DFT results

crystal & system & method & CBM effective mass [mₑ] \\
\hline
ordered Cd$_{0.5}$Zn$_{0.5}$F$_2$ & two-dimensional crystal, uniaxial strain ε$_{xx}$ = +2.4%, x ∥ shortest lattice vector & PBE+SOC & 0.55 \\